Calculated properties

Q: What does r2SCAN with spin–orbit coupling give for Na3Tl3CoO8 (R-3m, rhombohedral)?
A: The Co orbital magnetic moment (spin quantization axis along c) is 0.014 μB and the orbital magnetic moment of cobalt with spins along the a axis is 0.048 μB.

Q: What does r2SCAN meta-GGA give for Ba2Zn4InAl3 (P-4m2, tetragonal)?
A: The average Bader volume per Ba atom is 26.7 Å³, the average Bader volume per Zn atom is 23.3 Å³, the average Bader volume per In atom is 26.4 Å³ and the average Bader volume per Al atom is 19.8 Å³.